With PBEsol, we obtain for Ru6CN2 [P312] a formation energy of 0.30 eV per atom. Experiment gives ZrN (Fm-3m) a formation enthalpy of -368.4 kJ/mol, or -1.909 eV/atom (B1). With PBE, we obtain for cubic ZrN a formation energy of -1.76 eV per atom. Calculations on Pb2CuRbCl6 [P4/mmm] with HSE06 yield a calculated band gap of 2.65 eV. Calculations on PtPdNi2Ge4 [Pm] (-2% biaxial strain in the (001) plane) with PBEsol yield an energy relative to the unstrained cell of 8.906 meV/atom and a mean in-plane stress, positive in tension of -4.808 GPa.